crystal & symmetry & theory & calculated band gap [eV] \\
\hline
RbZn(SO$_{4}$)Cl & P2$_{1}$/c, monoclinic & DFT-HSE06 & 6.56 \\
Gd$_{2}$MoO$_{3}$(SeO$_{3}$)$_{3}$ & P-1, triclinic & DFT-HSE06 & 4.21 \\
Sr$_{2}$Au$_{3}$AlSn$_{4}$ & P-4m2, tetragonal & DFT-r2SCAN & 0.00 \\
In$_{4}$S$_{3}$ & Pnnm, orthorhombic & DFT-HSE06 & 1.03 \\